DFT results

We ran AM05 on GeIn2MgN4 (space group I-4) and found that its ΔE_f is -0.34 eV per atom. We ran PET-MAD-S 1.6 (machine-learned potential) on KLi2NaS2 (space group P4mm) and found that its ΔE_f is -1.41 eV per atom. We ran AM05 on Au5Sn (space group C2) (remark: doubtful: it includes the strain energy of another functional's geometry) and found that its ΔE_f is -0.06 eV per atom. Experimentally, Au5Sn (ζ′, hcp, R32) has a formation enthalpy of -34.8 kJ/mol. We ran PET-OMat-S (machine-learned potential) on Ag2MgS4Si (space group P-42m) and found that its ΔE_f is -0.64 eV per atom. When C2TaV (space group Pmmn) is calculated with r2SCAN, the ΔE_f is -0.63 eV per atom. When GaAlSe3 (space group R3c) is calculated with MS-PBEl, the ΔE_f is -0.57 eV per atom. When AgCu2Pt (space group Cmmm) is calculated with OFR2, the ΔE_f is -0.07 eV per atom. When As2S5 (arsenic pentasulfide) (space group Fdd2) is calculated with PET-MAD-S 1.6 (machine-learned potential), the ΔE_f is -0.10 eV per atom. In the lab, As2S5 (amorphous) shows a formation enthalpy of -146 kJ/mol (298.15 K).